Calculated properties

| formula | symmetry | functional | volume [Å³/atom] |
|---|---|---|---|
| orthorhombic Hg2GaCl5 | Cmme, No. 67 | r²SCAN+rVV10 | 33.0 |
| rhombohedral YBi6Sb4As3 | R3, No. 146 | r²SCAN+rVV10 | 30.3 |
| tetragonal ordered Hg0.5Cd0.5I2 | P-4m2, No. 115 | r²SCAN | 43.2 |
| orthorhombic Sc7Ni2Ga | Cmc21, No. 36 | r²SCAN | 20.7 |
| Ba8SrCaTi2Nb4O24 | R-3m | r²SCAN | 14.6 |
| orthorhombic Pd4Pt2B | Fddd, No. 70 | r²SCAN | 14.2 |
| orthorhombic CaV2O5 | Pmmn, No. 59 | r²SCAN+U | 12.5 |
| umbite (K2ZrSi3O9·H2O) | - | r²SCAN | 13.7 |